| compound | case | method | Wiberg bond index of the Ge–Si bond to the leaving group | IAO partial charge of the central Ge [e] | charge of the departing Si atom in the intrinsic atomic orbital basis [e] |
|---|---|---|---|---|---|
| first intermediate in the aqueous oxidation of the Ge-Si bond of Ge(SiH3)3-SiH3 (a cluster model of SiGe) by H2O2 with NH3 | 3 further explicit waters, etchant at 1 mol/L, its parts already together, multistep oxidation; at this point: with the bond whole | ωB97M-V/SMD//B3LYP-D4 | 0.92 | -0.31 | 0.58 |